Computed values

formula; system; theory; remark; result
a shorted capacitor of polar (Pca21) Hf0.5Zr0.5O2 (001) between Ti-ended TiN(111) electrodes; 8 cation planes thick, ordered alloy, rock-salt TiN strained to fit the film, abrupt single-domain model, polarization counted from cubic fluorite, with Ta in place of all the outermost cations and 1/2 O added for each outermost cation at its top interface, polarized away from the top interface; LDA on r2SCAN+rVV10 geometries; "the same calculation in HSE06 missed its lab check; the film became distorted at an interface"; "electron SBH at the interface on the tail side of the polarization vector 1.12 eV; φBn at the interface where P points from the film into the electrode 0.26 eV; Φp (P pointing away from the interface) 2.83 eV; p-type Schottky barrier with polarisation pointing towards the interface 3.69 eV"
orthorhombic (Pca2_1) HfO2(001) ferroelectric capacitor with Mo(110) electrodes at zero bias; 8 cation planes thick, bcc Mo strained to fit the film, abrupt single-domain model, polarization counted from cubic fluorite, with 1/2 N added for each outermost cation at its top interface, polarized toward the top interface; r2SCAN+rVV10; the same calculation in HSE06 missed its lab check; "electron SBH at the interface on the tail side of the polarization vector 1.89 eV; φBn at the interface where P points from the film into the electrode 1.84 eV; Φp (P pointing away from the interface) 3.06 eV; p-type Schottky barrier with polarisation pointing towards the interface 3.11 eV"
a shorted capacitor of polar (Pca21) Hf0.5Zr0.5O2 (111) between Rh(111) electrodes; 6 cation planes thick, ordered alloy, fcc Rh strained to fit the film, abrupt single-domain model, polarization counted from cubic fluorite, with 1 O removed for each outermost cation at its top interface, polarized toward the top interface; LDA on r2SCAN+rVV10 geometries; the same calculation in HSE06 missed its lab check; "electron SBH at the interface on the tail side of the polarization vector 1.60 eV; φBn at the interface where P points from the film into the electrode 1.12 eV; Φp (P pointing away from the interface) 2.35 eV; p-type Schottky barrier with polarisation pointing towards the interface 2.83 eV"
shorted MIM capacitor with a wurtzite Al0.67Sc0.33N(0001) dielectric and Mo(110) electrodes; 8 cation planes thick, ordered alloy with zigzag chains of the rarer cation, bcc Mo strained to fit the film, abrupt single-domain model, with 1/3 H added for each outermost cation at its top interface, polarized away from the top interface; LDA on r2SCAN+rVV10 geometries; the same calculation in HSE06 missed its lab check; "electron SBH at the interface on the tail side of the polarization vector 0.82 eV; φBn at the interface where P points from the film into the electrode 1.10 eV; Φp (P pointing away from the interface) 1.96 eV; p-type Schottky barrier with polarisation pointing towards the interface 1.68 eV"
MFM capacitor at 0 V (ferroelectric: tetragonal P4mm BaTiO3 (001), both electrodes: Pt (001)); 17 cation planes, TiO2-terminated, fcc Pt strained to the film, abrupt single-domain model, Hf in place of all the outermost cations at the top interface, polarized toward the top interface; PBEsol on r2SCAN+rVV10 geometries; "the same calculation in HSE06 missed its lab check; a band edge may be pinned at the Fermi level"; "electron SBH at the interface on the tail side of the polarization vector 0.24 eV; φBn at the interface where P points from the film into the electrode 0.41 eV; Φp (P pointing away from the interface) 1.58 eV; p-type Schottky barrier with polarisation pointing towards the interface 1.42 eV"
a shorted capacitor of polar (Pca21) Hf0.5Zr0.5O2 (001) between ZrN(110) electrodes; 8 cation planes thick, ordered alloy, rock-salt ZrN strained to fit the film, abrupt single-domain model, polarization counted from cubic fluorite; r2SCAN+rVV10; "the same calculation in HSE06 missed its lab check; the electrode is strained by up to 6.4%; an electrode reconstructed"; "electron SBH at the interface on the tail side of the polarization vector 1.03 eV; φBn at the interface where P points from the film into the electrode 0.78 eV; Φp (P pointing away from the interface) 3.57 eV; p-type Schottky barrier with polarisation pointing towards the interface 3.83 eV"
a shorted capacitor of polar (Pca21) Hf0.5Zr0.5O2 (001) between RuAl(110) electrodes; 8 cation planes thick, ordered alloy, CsCl-type RuAl strained to fit the film, abrupt single-domain model, polarization counted from cubic fluorite, with 1/2 H added for each outermost cation at its top interface, polarized away from the top interface; TASK on r2SCAN+rVV10 geometries; the same calculation in HSE06 missed its lab check; "electron SBH at the interface on the tail side of the polarization vector 1.81 eV; φBn at the interface where P points from the film into the electrode 2.05 eV; Φp (P pointing away from the interface) 3.54 eV; p-type Schottky barrier with polarisation pointing towards the interface 3.30 eV"
a shorted capacitor of tetragonal (P4mm) PbTiO3 (001) between VN(001) electrodes; 16 cation planes thick, ending in TiO2 below and PbO above, rock-salt VN strained to fit the film, abrupt single-domain model, polarized toward the top interface; RPBE on r2SCAN+rVV10 geometries; "the same calculation in HSE06 missed its lab check; the electrode is strained by up to 5.3%; sensitive to spin; carriers spilled into the film in r2SCAN+rVV10, so barriers and fields reflect a pinned band edge, not the interface; electrons in the film probably pin an interface's barrier"; "electron SBH at the interface on the tail side of the polarization vector 0.04 eV; φBn at the interface where P points from the film into the electrode -0.12 eV; Φp (P pointing away from the interface) 1.74 eV; p-type Schottky barrier with polarisation pointing towards the interface 1.89 eV"
short-circuited metal-insulator-metal stack of Ru(0001), tetragonal P42/nmc Hf0.5Zr0.5O2(100) and Ru(0001); 8 cation planes thick, ordered alloy, clamped to the polar phase's lattice, pseudocubic indices, fourfold axis in the plane along the polar phase's long axis, hcp Ru strained to fit the film, abrupt single-domain model; PBEsol on r2SCAN+rVV10 geometries; "the same calculation in HSE06 missed its lab check; the electrode is strained by up to 5.9%"; "average electron Schottky barrier of the top and bottom interfaces 1.59 eV; mean Schottky barrier for holes at the two interfaces 2.66 eV"
orthorhombic (Pca2_1) HfO2(001) ferroelectric capacitor with Ti-terminated TiN(111) electrodes at zero bias; 8 cation planes thick, rock-salt TiN strained to fit the film, abrupt single-domain model, polarization counted from cubic fluorite, with 1 O removed for each outermost cation at its top interface, polarized away from the top interface; TASK on r2SCAN+rVV10 geometries; the same calculation in HSE06 missed its lab check; "electron SBH at the interface on the tail side of the polarization vector 1.78 eV; φBn at the interface where P points from the film into the electrode 1.69 eV; Φp (P pointing away from the interface) 4.06 eV; p-type Schottky barrier with polarisation pointing towards the interface 4.15 eV"